{"compound": "PtSi3As2", "space_group": "P1, triclinic", "method": "r²SCAN", "band-gap shift per unit pressure [meV/GPa]": 14.0, "calculated dE_g/d ln V [eV]": -1.64, "calculated direct-gap volume deformation potential aV [eV]": -3.47, "bulk modulus (K) [GPa]": 117}
{"compound": "Mg4Pd7Ga6", "space_group": "Im-3m", "method": "r²SCAN", "number of electrons in occupied 4d states per Pd atom": 9.4, "band center ε_4d − EF of occupied Pd states [eV]": -3.41, "number of electrons in occupied 4s states per Ga atom": 1.3, "band center ε_4s − EF of occupied Ga states [eV]": -6.48, "number of electrons in occupied 4p states per Ga atom": 2.4, "band center ε_4p − EF of occupied Ga states [eV]": -3.13}
{"compound": "C12H18Cl2N2O2", "space_group": "P-1, triclinic", "method": "r²SCAN+rVV10", "calculated minimum direct band gap [eV]": 2.28}
{"compound": "CaHgTi2O6 (calcium mercury titanium oxide)", "space_group": "C2/c, monoclinic", "method": "r²SCAN", "⟨V_Bader⟩(Ca) [Å3]": 12.3, "⟨V_Bader⟩(Hg) [Å3]": 21.5, "⟨V_Bader⟩(Ti) [Å3]": 7.8, "⟨V_Bader⟩(O) [Å3]": 15.8}
{"compound": "intermetallic TiCoIr2", "space_group": "P4/mmm, tetragonal", "method": "r²SCAN", "largest sphere-integrated spin magnetic moment [μ_B]": 1.59}
{"compound": "intermetallic Ca2Pt2Sn", "space_group": "Immm, orthorhombic", "method": "r²SCAN", "stiffness matrix element C44 [GPa]": 24.8, "stiffness matrix element C55 [GPa]": 29.0, "stiffness matrix element C66 [GPa]": 48.9}
{"compound": "intermetallic Ta5Ru3", "space_group": "Cmmm, orthorhombic", "method": "r²SCAN", "ratio of absorption cross-section to particle volume for a small sphere suspended in water at wavelengths of 400 to 700 nm [μm²/μm³]": 8.7, "ratio of absorption cross-section to particle volume for a small sphere suspended in water at wavelengths of 700 to 1350 nm [μm²/μm³]": 2.9}
{"compound": "intermetallic CaPd4Sn6", "space_group": "I-42m, tetragonal", "method": "r²SCAN", "(ρλ)_max (worst transport axis) [×10⁻¹⁶ Ω m²]": 27.9}
{"compound": "intermetallic MnAl2", "space_group": "Cmmm, orthorhombic", "method": "r²SCAN", "avg. Bader charge (Mn) [e]": -0.59, "avg. Bader charge (Al) [e]": 0.30}
{"compound": "Rb2Sb4S7", "space_group": "P-1", "method": "r²SCAN+rVV10 shifted to the HSE06 gap", "zero-frequency electronic refractive index": 2.53, "electronic dielectric constant": 6.41, "optical constant n at 589 nm": 2.79, "optical anisotropy Δn in the long-wavelength limit": 0.360, "Δn(589 nm)": 0.504, "Abbe number": 6.7}
{"compound": "ZrPdCuAl", "space_group": "P-6m2", "method": "r²SCAN", "stiffness matrix element C11 [GPa]": 236, "stiffness matrix element C12 [GPa]": 112, "stiffness matrix element C13 [GPa]": 94.8, "stiffness matrix element C33 [GPa]": 251, "stiffness matrix element C44 [GPa]": 53.8}
{"compound": "intermetallic Zr4IrCu", "space_group": "I422, tetragonal", "method": "r²SCAN", "absolute value of the nuclear quadrupole coupling constant of copper [MHz]": 8.10, "highest nuclear quadrupole resonance frequency of copper [MHz]": 4.05}